Computed values

compound, space group, system, method, remark, result
Pb4Se3Te (110), P4/mmm, 12.4 Å slab, DFT-PBEsol, -, ionisation energy 4.5 eV
Ta2TiSi2 (100), P4/mbm, 9.9 Å slab, optB88-vdW, -, DOS within ~0.2 eV of E_F 0.762 states/eV per atom
Ta3Cr, P4/mmm, "(110) surface, 6.7 Å film", DFT-HSE06, -, computed energy band gap 0.0 eV
Y3LuSi4, Cm, -, DFT-HSE06, -, DOS within ~0.4 eV of E_F 0.468 states/eV per atom
MgCa3F8, Immm, -, DFT-r2SCAN, -, computed energy band gap 7.5 eV
PbGeI4, C2/m, "Al substitutional on Pb, x_Al = 25%", r²SCAN+rVV10, -, M_tot per cell 1 Bohr magnetons; largest local spin magnetic moment μ_spin 0.444 Bohr magnetons
VZr2S4Te2, -, "Bi substitutional on Te (next to 2 V and 1 Zr) in a sheet, 1/6 substitution", DFT-r2SCAN, doubtful, substitution energy 0.8 eV
Sn2Pd9Fe, P4/mmm, "neutral interstitial O atom, cell size N_atoms = 24", DFT-r2SCAN, -, DOS within ~0.4 eV of E_F 0.487 states/eV per atom; near-E_F spin polarization -19.98 %; M_tot per cell 9.15 Bohr magnetons; largest local spin magnetic moment μ_spin 3.545 Bohr magnetons
BaIrGaO6, P312, -, DFT-PBEsol, -, DOS within ~0.4 eV of E_F 0.656 states/eV per atom
CaMn2Bi2, P21/m, "(010) surface, 4.0 Å film", DFT-HSE06, not the ground state; doubtful, work function 4.0 eV
Be8SeO7, P3m1, -, DFT-PBEsol, -, extinction coefficient at 193 nm 0.588; directionally averaged long-wavelength refractive index 1.940; birefringence (n_e − n_o) 0.054
CuGdO2, P6_3/mmc, -, DFT-PBEsol, -, largest local spin magnetic moment μ_spin 6.843 Bohr magnetons